DFT results

## glassy InGaZnO4, O atom (bonded to 1 In and 2 Ga at 1.83 to 2.17 Å), defect-free, melt-quenched sample 7
r2SCAN results
remark: such values missed their lab check; a learned potential made the glass
C_Q (e²qQ/h) of ¹⁷O: 4.76 MHz
η (EFG): 0.47